Computed values

At the r2SCAN with HSE06 band edges level, a Pd interstitial defect (Pd_i) in ordered Mg0.5Zn0.5O in Pmc2_1, no. 26 (alloy with an ordered atomic arrangement) (remark: a lower state may be missing; such peaks were too low in GaN) shows an emission peak if radiative (hole capture at charge 0) of 1.02 eV.
According to r2SCAN+rVV10 with HSE06 band edges, a substitutional Mo impurity at the Al site (MoAl) in ordered AlSb0.5As0.5 in P-4m2, no. 115 (alloy with an ordered atomic arrangement) (remark: such peaks were too low in GaN) has an emission peak if radiative (hole capture at charge 0) of 0.47 eV.
At the r2SCAN with HSE06 band edges level, a substitutional Rh impurity at the Cd site (RhCd) in zinc-blende cadmium sulphide in F-43m, no. 216 (remark: such peaks were too low in GaN) shows an emission peak if radiative (electron capture at charge +1) of 1.04 eV.
According to r2SCAN+rVV10 with HSE06 band edges, Cr on Al's site in GaAlSb2 in P-4m2 (an ordered alloy) (remark: such peaks were too low in GaN; this method missed its lab check on levels) has an emission peak if radiative (hole capture at charge -1) of 0.52 eV.
At the r2SCAN with HSE06 band edges level, a substitutional N impurity at the O site (NO) in trigonal yttrium oxyfluoride (remark: such peaks were too low in GaN; this method missed its lab check on levels) shows an emission peak if radiative (electron capture at charge 0) of 2.91 eV.
At the r2SCAN+rVV10 with HSE06 band edges level, a substitutional Cr impurity at the Cd site (CrCd) in zinc-blende cadmium telluride (remark: such peaks were too low in GaN; this method missed its lab check on levels) shows an emission peak if radiative (electron capture at charge +1) of 1.00 eV.
According to r2SCAN with HSE06 band edges, a substitutional Si impurity at the O site (SiO) in magnesium aluminum oxide spinel in Fd-3m, no. 227 (remark: an unsure finite-size correction; such peaks were too low in GaN) has an emission peak if radiative (hole capture at charge +3) of 2.00 eV.
At the r2SCAN with HSE06 band edges level, a substitutional Co impurity at the In site (CoIn) in ordered In0.5Al0.5P in P-4m2, no. 115 (remark: such peaks were too low in GaN; this method missed its lab check on levels) shows an emission peak if radiative (electron capture at charge 0) of 1.48 eV.
At the r2SCAN with HSE06 band edges level, a substitutional Co impurity at the Sn site (CoSn) in inverse spinel zinc orthostannate in P4_122, no. 91 (remark: such peaks were too low in GaN; this method missed its lab check on levels) shows an emission peak if radiative (hole capture at charge -1) of 1.41 eV.
At the DD-RSH-CAM level, a substitutional B impurity at the O site (BO) in periclase (magnesia) shows an emission peak if radiative (electron capture at charge +4) of 3.49 eV and an emission width at 300 K (electron capture at charge +4) of 0.75 eV.
According to r2SCAN with HSE06 band edges, a substitutional Rh impurity at the Li site (RhLi) in LiNbO3-type lithium tantalate (remark: such peaks were too low in GaN) has an emission peak if radiative (hole capture at charge 0) of 2.47 eV.
At the r2SCAN with HSE06 band edges level, Nb on La's site in cubic La2O3 in Ia-3 (on the 24d site with 6 O neighbours at a mean 2.45 Å) (remark: a charge may not be stable; such peaks were too low in GaN) shows an emission peak if radiative (hole capture at charge +1) of 2.94 eV.
At the r2SCAN with HSE06 band edges level, a substitutional Ru impurity at the Si site (RuSi) in zirconium orthosilicate in I4_1/amd, no. 141 (remark: such peaks were too low in GaN) shows an emission peak if radiative (electron capture at charge +1) of 2.98 eV.
At the r2SCAN with HSE06 band edges level, a substitutional Pd impurity at the Ti site (PdTi) in rhombohedral BTO in R3m, no. 160 (remark: a charge may not be stable; such peaks were too low in GaN) shows an emission peak if radiative (hole capture at charge -1) of 1.24 eV.
At the r2SCAN with HSE06 band edges level, a substitutional W impurity at the Al site (WAl) in ordered Ga0.25Al0.75P in P-43m, no. 215 (alloy with an ordered atomic arrangement) (remark: such peaks were too low in GaN) shows an emission peak if radiative (hole capture at charge 0) of 1.36 eV.
According to r2SCAN with HSE06 band edges, interstitial Fe in HfO2 in Pca21 (remark: a lower state may be missing; such peaks were too low in GaN) has an emission peak if radiative (electron capture at charge +3) of 3.01 eV.
According to r2SCAN with HSE06 band edges + a polaron self-interaction correction, a substitutional Cu impurity at the Al site (CuAl) in ordered In0.25Al0.75P in P-43m, no. 215 (alloy with an ordered atomic arrangement) (remark: such peaks were too low in GaN; this method missed its lab check on levels) has an emission peak if radiative (electron capture at charge -1) of 0.78 eV.
According to r2SCAN+rVV10 with HSE06 band edges, Au on In's site in In3AlAs4 in P-43m (an ordered alloy) (remark: such peaks were too low in GaN) has an emission peak if radiative (hole capture at charge -1) of 0.52 eV.
According to r2SCAN with HSE06 band edges, Sn on Si's site in Si2CN4 in Aea2 (remark: may be too deep; such peaks were too low in GaN) has an emission peak if radiative (hole capture at charge -2) of 2.31 eV.
According to r2SCAN with HSE06 band edges, a substitutional Cr impurity at the Zr site (CrZr) in orthorhombic perovskite PZO in Pbam, no. 55 (remark: a charge may not be stable; such peaks were too low in GaN; this method missed its lab check on levels) has an emission peak if radiative (electron capture at charge 0) of 1.60 eV.
According to r2SCAN with HSE06 band edges, a substitutional Zn impurity at the Hf site (ZnHf) in ordered Hf0.5Zr0.5O2 in P2_1, no. 4 (alloy with an ordered atomic arrangement) (remark: such peaks were too low in GaN) has an emission peak if radiative (electron capture at charge +2) of 1.33 eV.
At the r2SCAN with HSE06 band edges level, Ru on Bi's site in Aurivillius-phase SrBi2Ta2O9 in Cmc21 (remark: such peaks were too low in GaN) shows an emission peak if radiative (hole capture at charge +1) of 1.19 eV.
According to r2SCAN with HSE06 band edges, a substitutional Ir impurity at the Zn site (IrZn) in zinc-blende ZnSe (remark: such peaks were too low in GaN) has an emission peak if radiative (electron capture at charge +1) of 1.39 eV.
According to r2SCAN with HSE06 band edges, a Cl interstitial defect (Cl_i) in YAG (yttrium aluminum garnet) in Ia-3d, no. 230 (remark: a lower state may be missing; the guest may have taken a host atom's site; such peaks were too low in GaN) has an emission peak if radiative (hole capture at charge -1) of 1.46 eV.